Task: estimate the HISS result for a Si vacancy near the interface of SiO2 on the polar faces of 4H-SiC (0.7 Å into the 4H-SiC from interface 1, the Si face, (0001), of 4H-SiC against SiO2) (remark: one site in one model; the same calculation in HSE06 missed its lab check).
Answer: (-2/-3) charge transition level above the VBM of 4H-SiC 3.25 eV